amorphous 2:3:1 indium-gallium-zinc oxide, O atom (bonded to 1 In, 1 Ga and 2 Zn; 2.81 Å from the defect) at interstitial H (charge -1; as a hydroxyl; nearest metals Ga at 2.3 Å, In at 2.7 Å, In at 2.8 Å, In at 3.1 Å and Ga at 3.2 Å) / HSE06 on r2SCAN geometries (remark: such values missed their lab check; a learned potential made the glass; it may ionize in a larger cell; metals trap two of the electrons, and in HSE06 such forms are almost never as stable as charge +1) / NQCC C_Q for ¹⁷O: 2.48 MHz